Calculated properties

SiO2 on Si0.75Ge0.25(001) strained to Si, Ge atom (bonded to 3 Si at 2.39 to 2.72 Å and 1 Ge at 2.43 Å; 2.1 Å from the defect's centre; 7.7 Å into the Si0.75Ge0.25 from the other interface) at a Si vacancy (charge -2; 8.9 Å into the Si0.75Ge0.25 from the interface) in a stack by HSE (remark: one small model of the interface; the alloy is an ordered stand-in) => ground-state Ge partial charge from intrinsic atomic orbitals -0.17 e